Q: What does DD-RSH-CAM give for tantalum in an interstitial position in ordered Sc₀.₁₂₅Al₀.₈₇₅N [#8] (an ordered alloy)?
A: The minimum Ta–N interatomic distance in charge state -1 is 2.08 angstrom and the minimum Ta–N interatomic distance in charge state -3 is 2.09 angstrom.

Q: What does LDA give for the tetragonal (P42/nmc) phase of ZrO₂ doped with Ho on 12.5% of cation sites, with 3.12% of the O sites vacant for charge compensation (stress-free, one quasi-random Zr28Ho4O62 cell) (remark: the same calculation in r2SCAN+rVV10 missed its lab check)?
A: The orientationally averaged static dielectric constant, clamped cell is 32.4, the lowest principal static dielectric constant at constant strain is 26.8, the middle principal static relative permittivity at fixed strain is 34.4 and the highest principal component of the static clamped-strain permittivity is 36.0.

Task: estimate the r²SCAN+rVV10//rev-vdW-DF2 result for the reaction Rh(cod)(Cp)* → Rh(Cp)* + cod* on Rh(111) precovered with 7.6 CO per nm² (1.57 nm² cell, cod: 1,5-cyclooctadiene) (remark: the same calculation in rev-vdW-DF2 missed its lab check on clean surfaces' barriers; the barrier may be too high, as the path starts above the reactants' lowest state; any barrier to entering the layer is left out; DFT didn't follow the whole path; the slab's lower magnetic state isn't used).
Answer: Ea,app (from the gas-phase reactant) -0.67 eV

Task: estimate the LAK on r²SCAN geometries result for a Zn atom (bonded to 4 O; 3.50 Å from the defect) at interstitial H (charge +1; as a hydroxyl; nearest metals Zn at 2.4 Å, Zn at 2.4 Å, Zn at 2.4 Å, Zn at 2.7 Å and Ga at 2.7 Å) in amorphous Ga-Zn-O with Ga:Zn = 1:1 (remark: such values missed their lab check; a learned potential made the glass; the sign means little, as η is near 1).
Answer: ⁶⁷Zn NQCC (C_Q) -15.0 MHz

Task: estimate the r2SCAN result for an O atom (bonded to 2 Ga and 1 Zn at 1.89 to 1.97 Å) in amorphous Ga-Zn-O with Ga:Zn = 1:2 (defect-free, quenched sample 5) (remark: such values missed their lab check; a learned potential made the glass).
Answer: ¹⁷O quadrupolar coupling constant C_Q 4.19 MHz and EFG tensor asymmetry 0.50

Q: What does transition-state theory with Eckart tunneling on CCSD(T)//ωB97X-D3(BJ) give for the exchange reaction SiH(CH₃)₃(g) + SiH₄(g) → SiH₂(CH₃)₂(g) + SiH₃CH₃(g) (remark: not checked against measurements)?
A: The decadic logarithm of the reaction rate constant in cm³ per molecule per second at 100 °C in the high-pressure limit is -55.5, the decadic logarithm of the reaction rate constant in cm³ per molecule per second at 200 °C in the high-pressure limit is -46.6, the decadic logarithm of the reaction rate constant in cm³ per molecule per second at 300 °C in the high-pressure limit is -40.8 and the decadic logarithm of the reaction rate constant in cm³ per molecule per second at 400 °C in the high-pressure limit is -36.7.

Q: What does r²SCAN+rVV10 give for diamond(100)-(2×1), with one H on each dimer atom, after replacing 7.9 H per nm² by Br (1.01 nm² cell) (remark: from a provisional projection)?
A: The bond-averaged Br-C ICOHP for added Br atoms with C coordination number 1 is -6.61 eV and the mean ICOBI per Br–C bond, added Br with 1 C neighbors is 0.94.

Q: What does PBEsol ΔSCF on r²SCAN+rVV10 geometries give for a surface O atom (bonded to 3 Hf, and to Hf of the adsorbate; 0.3 Å below the adsorbate-free surface's top heavy atom) beside intact adsorbed HfI4 on pristine (1̄11) facet of m-HfO₂ (coverage 0.76 per nm²) (remark: its lab check passed, but had no case like this)?
A: The O 1s core ionization energy (relative to the vacuum level of the surface with no adsorbate, calibrated using one experimental peak) is 535.64 eV and the XPS chemical shift of O 1s from the substrate component is -0.01 eV.

Task: estimate the rev-vdW-DF2 result for a CH₃C adlayer on Al-terminated D0₂₃ ZrAl₃(110) (1.47 nm² cell).
Answer: WF at 0.7 per nm² 4.18 eV, average Bader charge per adsorbate at a coverage of 0.7 nm⁻² -1.79 e, WF at 2.7 per nm² 4.22 eV, WF at 4.1 per nm² 4.15 eV, WF at 5.4 per nm² 4.03 eV and WF at 6.8 per nm² 3.77 eV

Q: What does r²SCAN ΔSCF give for the tin–vacancy complex (Sn_In–V_In) in CuAu-I ordered In₀.₅Ga₀.₅As [#115] (In and Ga in alternate (001) planes (the real alloy is mostly random), charge -2, atom: As with 2 Ga at 2.45 Å and 1 In at 2.61 Å, 2.2 Å from the defect) (remark: such values missed their lab check; one k-point can split like atoms by about 0.3 eV)?
A: The change in arsenic 3d binding energy from its perfect-crystal value is -0.94 eV, the initial-state As 3d binding-energy shift with respect to the pristine crystal is -0.91 eV and the final-state relaxation contribution to the As 3d BE shift from the perfect-lattice value is -0.03 eV.

Q: What does PBEsol on HSE06 geometries give for the titanium–hydrogen complex (Ti_Hf–Hᵢ) in ordered Hf₀.₅Zr₀.₅O₂ [#7] (polar orthorhombic phase, Hf and Zr in alternate (001) planes, charge -3, spin 1, about C1 symmetry, nucleus: Ti with 7 O at 2.18 to 2.42 Å, part of the defect and with the most spin) (remark: not checked against measurements)?
A: The nuclear quadrupole coupling constant CQ of ⁴⁷Ti is -23.9 MHz.

Q: What does r²SCAN+rVV10//rev-vdW-DF2 give for the reaction Ru(hfac)2(CO)2* + O* → Ru(hfac)(CO)2* + CF3C(O)2CHC(CF3)O* on Ru(0001) precovered with 5.0 O per nm² (1.59 nm² cell, hfac: hexafluoroacetylacetonate) (remark: the same calculation in rev-vdW-DF2 missed its lab check on clean surfaces' barriers; only an estimate, as no saddle converged)?
A: The reaction barrier referenced to the separately adsorbed reactants is 2.57 eV.